hybrid DFT (HSE06) run on Sc₂Ag₂Cr₃WO₁₆ in P4̄m2 finished: mixing energy relative to ScAgCr₂O₈ and ScAgW₂O₈ in the I4̄m2 structure = -21.46 meV/atom